| Crystal | Functional | Remark | Minimum adatom–Ru distance at the TS of the lowest-barrier hop [Å] | Δz from the clean surface's topmost atom, at the saddle point of the hop with the lowest activation energy [Å] | Bader charge at the transition state of the lowest-barrier hop [e] | Absolute Hirshfeld spin moment of the adatom at the saddle point of the easiest hop [Bohr magnetons] |
|---|---|---|---|---|---|---|
| single Co adatom on the Ru(0001) surface alloy with 25 at.% Ge in the outermost layer | GGA-PBEsol | the added element's arrangement is assumed | 2.26 | 1.52 | 0.10 | 1.70 |